GeInSb(01-12) surface (P-3m1) by RPBE (remark: relaxed again to a volume 9% larger than its try's) → adsorption energy of O by RPBE 0.18 eV, adsorption energy of CO by RPBE -0.04 eV, adsorption energy of O less that of CO by RPBE 0.21 eV
La3O6Rh (R-3) by hybrid DFT (HSE06) → calculated least direct gap 3.51 eV, calculated band gap with spin-orbit coupling 3.43 eV, density 6.62 g/cm³, energy above competing phases 55 meV/atom